DFT results

According to mBEEF, a neutral vacant nitrogen site (Va_N) (next to 1 Nb and 3 Ta) in Ta3NbC2N2 [P3m1] (32-atom cell) has a DOS within ~0.4 eV of EF of 0.468 states/eV per atom.

At the HISS level, a neutral vacant silicon site (Va_Si) in Ti2PdSi2 [P4/mbm] (30-atom cell) shows a DOS within ~0.4 eV of EF of 0.397 states/eV per atom.

At the DFT (PBEsol) level, Ba2MgAg2 [P4/mbm] shows a DOS within ~0.4 eV of EF of 0.716 states/eV per atom.

According to v2-sregTM, a neutral Yb-on-Cd antisite in YbCu4Cd [F-43m] (24-atom cell) (remark: doubtful) has a DOS within ~0.4 eV of EF of 0.425 states/eV per atom.

According to DFT (PBEsol), a neutral boron interstitial (B_i) in RuCoNiAl [I-4m2] (32-atom cell) has a DOS within ~0.4 eV of EF of 1.135 states/eV per atom, a DOS spin polarization near EF of -21.13 %, a net μ_spin per cell of 16.56 μ_B and a largest local magnetic moment (spin contribution) of 1.294 μ_B.

At the HSE06 hybrid DFT level, substitutional iridium on the tin site (Ir_Sn) in Cu2SnTe3 [Cm] (1 in 5) shows a DOS within ~0.4 eV of EF of 0.144 states/eV per atom.

According to HSE12s, a neutral native fluorine interstitial (F_i) in CsLiHgF6 [P312] (27-atom cell) (remark: doubtful: the cells may differ in a second way, such as a distortion that only some of them made, so their differences needn't come from the stated change) has a DOS within ~0.4 eV of EF of 0.292 states/eV per atom.

At the r2SCAN+SOC level, substitutional zinc on the arsenic site (Zn_As) (9-fold site) in CaPd6As4 [P-6m2] (1 in 12) shows a DOS within ~0.4 eV of EF of 0.454 states/eV per atom.